Calculated properties

Compound, Case, Functional, Remark, Result
surface reaction SiH2_ads → SiH_ads + H_ads on single-crystal Ru(10-11), -, RPBE//rev-vdW-DF2, -, "forward barrier Ea,fwd, referenced to the adsorbed reactant 0.05 eV"
amorphous indium gallium zinc oxide with an atomic ratio of In:Ga:Zn = 3:2:1, nearest metal to an H on metal at interstitial H (charge -1), r²SCAN ΔSCF, not checked against measurements; a learned potential made the glass; some sites aren't minima in HSE06; most sites probably have a lower form, 1σ of the In 3d CLS (N = 4 sites with In as that atom) 0.23 eV
"Mo(110) slab, initially bare, with Cl surface coverage of 7.2 atoms per square nanometre", "reaction HCl(g) → Cl(surface) + 1/2 H2(g), cell area 0.84 nm²", rev-vdW-DF2//r²SCAN+rVV10, r2SCAN+rVV10 missed its lab check, mean ΔE_rxn from zero up to this coverage -2.03 eV
carbon interstitial at the coincident-site interface joining B20 CoSi(001) to the N-terminated TiN(111) face, "1.15 nm² of interface per solute atom, surface cell ratio 6:15, relative rotation 0°, residual TiN strain 1.5% / -2.4%", r2SCAN, "not checked against measurements; an idealized interface, with no sites tried inside the TiN; may not be fully relaxed; the host has moments that may be an artifact; the interface was relaxed in a higher electronic state", "free surface segregation energy, bulk CoSi interstitial site → CoSi fracture surface (negative when surface-bound) -2.75 eV"